DFT results

| Formula | Space group | Theory | Result |
|---|---|---|---|
| monoclinic BiSb3O9 | P2_1/m | r2SCAN | principal EFG component Vzz at the Bi site -10.3 ×10²¹ V/m²; Bi quadrupolar asymmetry parameter ηQ 0.47; absolute value of the nuclear quadrupole coupling constant of bismuth 105 MHz; highest Bi NQR frequency 17.1 MHz |
| rhombohedral Sc3Fe7B2 | R-3m | r2SCAN | Sc 3d orbital occupancy per atom 1.9; normalized first moment of the occupied Sc 3d projected density of states about EF -1.94 eV; Fe 3d orbital occupancy per atom 6.8; normalized first moment of the occupied Fe 3d projected density of states about EF -2.62 eV; B 2p orbital occupancy per atom 2.8; normalized first moment of the occupied B 2p projected density of states about EF -4.04 eV |
| La5N4F | Immm | HSE06 | computed bandgap 0.00 eV |
| orthorhombic ZnO | Pbca | r2SCAN | distance between the nearest zinc and oxygen atoms 1.94 Å |
| tetragonal Sr2CaAu4Al3 | P-4m2 | r2SCAN | Sr 4d PDOS at EF (states/eV/Sr atom) 0.60; Ca 3d PDOS at EF (states/eV/Ca atom) 0.47; Au 5d PDOS at EF (states/eV/Au atom) 0.088; Al 3p PDOS at EF (states/eV/Al atom) 0.72 |
| chalcopyrite TlCuSe2 | - | r2SCAN | plasma energy ħω_p 0.27 eV; vF,rms 2.18 ×10⁵ m/s; min. plasma freq. 0.23 eV; max. plasma freq. 0.28 eV |
| trigonal RbNaNpBr6 | P-31c | r2SCAN+U | bromine 4p band centre (filled states only, valence band top at zero) -1.07 eV |
| RhTe2S6 | C2/m | r2SCAN+rVV10 | Rh 4d orbital occupancy per atom 7.8; normalized first moment of the occupied Rh 4d projected density of states about EF -2.97 eV; Te 5s orbital occupancy per atom 1.9; normalized first moment of the occupied Te 5s projected density of states about EF -11.96 eV; Te 5p orbital occupancy per atom 3.1; S 3p orbital occupancy per atom 4.4 |
| rhombohedral MgRh2Bi4 | R-3m | r2SCAN+rVV10 | mean Bader atomic volume of magnesium 6.9 Å³; mean Bader atomic volume of rhodium 21.7 Å³; mean Bader atomic volume of bismuth 29.5 Å³ |
| triclinic C32H20Cl4F6N4NiS2 | P-1 | r2SCAN+rVV10 | average Bader charge of N -1.43 e; average Bader charge of H 0.12 e; average Bader charge of Ni 0.76 e; average Bader charge of C 0.21 e; average Bader charge of S 0.47 e; average Bader charge of Cl -0.25 e |
| K4CuGe2O7 | P-1 | r2SCAN | volume 17.8 Å³/atom |
| tetragonal VRh2Al3 | P4/mmm | r2SCAN | second-order elastic constant C11 284 GPa; second-order elastic constant C12 109 GPa; second-order elastic constant C13 134 GPa; second-order elastic constant C33 219 GPa; second-order elastic constant C44 132 GPa; second-order elastic constant C66 98.1 GPa |